Calculated properties

Formula & Symmetry & Case & Functional & Remark & Segregation energy per F atom from the bulk to the relaxed fracture surface (negative for an embrittler) [eV] & Relaxed (W_sep − W_sep,pure)/W_sep,pure [%] & Relaxed cleavage energy (sum over both faces) [J/m²] \\
\hline
Al & Fm-3m & cleavage through a sheet of interstitial F in the (111) plane, 3.63 F per nm² or 1 per 4 primitive cells of the plane, neutral cell, cut between atomic planes 2.30 Å apart & r2SCAN & not checked against measurements & -2.16 & -66.3 & 0.636 \\